TASK predicts that the oxygen vacancy (V_O) with adjacent aluminum-for-hafnium substitution (2 Al for 2 Hf) near the interface of amorphous In$_2$O$_3$ with amorphous HfO$_2$ (1.0 Å from interface 1 on the amorphous HfO$_2$ side) (remark: one site in one model; shallow levels aren't counted) has a stable defect charge at E$_F$ − E$_V$ = 0, with E$_V$ that of a-In$_2$O$_3$ of 2 e and a stable charge q with the Fermi energy at the amorphous In$_2$O$_3$ conduction-band edge of 0.00 e.